First-principles data

We ran rSCAN on Ni2GaAl [Fm-3m] and found that its electronic density of states near the Fermi level (within about 0.2 eV) is 0.410 states/eV per atom and its mean Fermi speed is 7.395 10⁵ m/s.
We ran r²SCAN on D022 Ni3Nb ([110] axis strained uniaxially by -0.5%) and found that its lowest zone-centre optic mode frequency (negative when imaginary) is 180.1 cm^-1.
We ran r²SCAN on monoclinic Ta4GeP3 [C2] and found that its E_form is -0.8 eV/atom.
When tetragonal Ba-Ca-Au compound Ba2CaAu [P4/mmm] is calculated with GGA-PBEsol, the stiffness matrix element C13 is 13.68 GPa, the stiffness matrix element C33 is 25.11 GPa, the stiffness matrix element C44 is 10.85 GPa, the polarization-averaged intraband plasma energy is 2.971 eV, the in-plane Drude plasma frequency is 3.084 eV and the ωp ∥ c is 2.731 eV.
When orthorhombic CdMnS2 (cadmium manganese sulfide) [Pmm2] is calculated with r²SCAN (remark: not the ground state), the lowest zone-centre optic mode frequency (negative when imaginary) is 38.50 cm^-1.
We ran AM05 on Ag4SiGeSe2S4 [Cm] (remark: doubtful: it includes the strain energy of another functional's geometry) and found that its energy relative to the composition-weighted average of Ag4SiGeSe6 and Ag4SiGeS6 in their Cm forms is -16.06 meV per atom.
When tetragonal VW2NbSi8 (vanadium tungsten niobium silicide) [P4/mmm] is calculated with DFT-LDA, the electronic density of states near the Fermi level (within about 0.4 eV) is 0.273 states/eV per atom.
We ran PET-OMat-S (machine-learned potential) on tetragonal ordered CaCdSi0.25Ge0.75 [I4mm] and found that its incompressibility is 47 GPa.
When orthorhombic Hf2ZrVN4 (hafnium zirconium vanadium nitride) [Pmmm] is calculated with r²SCAN, the electronic density of states near the Fermi level (within about 0.2 eV) is 0.270 states/eV per atom, the degree of spin polarisation around EF is -4.98 % and the maximum spin magnetic moment on a single atom is 2.089 μB.
When RbLi2BiCl6 [R-3] is calculated with SCAN+rVV10, the average volume per atom is 29 Å³/atom.
When orthorhombic Ga4NAs3 [Pmm2] is calculated with r²SCAN, the lowest zone-centre optic mode frequency (negative when imaginary) is 73.76 cm^-1.
When tetragonal TaCoGe (tantalum cobalt germanide) [P4/nmm] is calculated with r²SCAN, the density is 12.39 g/cm³, the nearest-neighbor distance averaged over all atoms is 2.467 Å, the unit cell dimension a is 3.675 Å, the c is 6.201 Å and the ⟨dNN⟩ (Ta site, 9-fold coordination) is 2.696 Å.
When monoclinic ordered Cs0.5Na0.5GeF3 [Pm] is calculated with PBE0-1/3+SOC, the calculated direct band gap is 6.447 eV.
When Mg4S2SeTe [Cm] is calculated with GGA-PBEsol, the average volume per atom is 20 Å³/atom.
We ran GGA-PBEsol on tetragonal Fe-Ru-Al compound FeRu3Al4 [P4/mmm] (remark: without LO-TO splitting) and found that its highest Γ-point phonon frequency is 333 cm^-1.
We ran LDA+U on monoclinic H4FeO2Br2 [C2/m] and found that its G_Hill is 13.36 GPa, its VRH Young's modulus is 35.71 GPa, its maximum spin magnetic moment on a single atom is 3.673 μB, its isotropic Poisson ratio (VRH) is 0.336, its isotropic aggregate VP is 3.797 km/s and its aggregate shear-wave velocity VS is 1.886 km/s.
We ran PET-MAD-S 1.6 (machine-learned potential) on Hf2ZrN2 [R-3m] and found that its average volume per atom is 14 Å³/atom.
When monoclinic Ba2SrMg2As4 (barium strontium magnesium arsenide) [C2/m] is calculated with PET-OMAD-S (machine-learned potential), the average volume per atom is 28 Å³/atom.
When tetragonal B7NP6 [I-4m2] is calculated with r2SCAN+rVV10, the hole conductivity effective mass (directional harmonic mean) is 0.300 m₀.
When orthorhombic ScWN3 (scandium tungsten nitride) [Ama2] is calculated with r²SCAN (remark: without LO-TO splitting), the highest Γ-point phonon frequency is 943 cm^-1.
When Sb4Te4I3Cl [Cm] is calculated with r2SCAN+D3(BJ), the lowest zone-centre optic mode frequency (negative when imaginary) is 17.65 cm^-1.
We ran SCAN on LaRuIrP2 [I-4m2] and found that its electronic density of states near the Fermi level (within about 0.2 eV) is 0.344 states/eV per atom.
When orthorhombic Zn2MgSe2Te [Cmc2_1] is calculated with r²SCAN, the average volume per atom is 26 Å³/atom.
When tetragonal AgGaO2 (silver gallium oxide) [I-42d] (+2.4% strain along the [110] axis, no transverse cell relaxation) is calculated with r²SCAN, the strain energy is 3.989 meV per atom and the uniaxial tensile stress (negative in compression) is 3.807 GPa.